Computed values

crystal, case, functional, theoretical band gap [eV]
(10-11)-oriented Nb6Ni7 mu phase surface, 12.4 Å thick, HISS, 0.00
LiFePb2O6, "(010) film, about 8 Å thick (on the ordered crystal's own axes), with Sn for the outermost Pb", HSE06 hybrid DFT, 0.46